formula & system & method & remark & result \\
\hline
4H-silicon carbide & substitutional iridium on the carbon site, 4H crystal with 1E20 cm-3 defects of charge -1, Ir sitting off the k-type C lattice site, carrier-phonon scattering omitted & PBEsol (partly with r2SCAN force constants) + T-matrix and Boltzmann transport & the same calculation in r2SCAN missed its lab check on dopants that give free carriers; from a small supercell, whose images affect the defect strongly & mean phonon-defect scattering rate from the mass change alone (2 THz) 5.9 ns⁻¹; mean phonon-defect scattering rate from the mass change alone (3 THz) 92 ns⁻¹; mean phonon-defect scattering rate from the mass change alone (4 THz) 810 ns⁻¹; mean phonon-defect scattering rate from the mass change alone (6 THz) 110 ns⁻¹; mean phonon-defect scattering rate from the mass change alone (8 THz) 59 ns⁻¹; mean phonon-defect scattering rate from the mass change alone (12 THz) 87 ns⁻¹ \\
monoclinic gallium(III) oxide & substitutional bismuth on the gallium site, octahedral Ga position, charge q = 0, defect density 1e20 cm⁻³ & PBEsol (partly with r2SCAN force constants) + T-matrix and Boltzmann transport & the same calculation in r2SCAN missed its lab check; the longest shear waves are probably too slow & mean phonon-defect scattering rate from the mass change alone (1 THz) 0.46 ns⁻¹ \\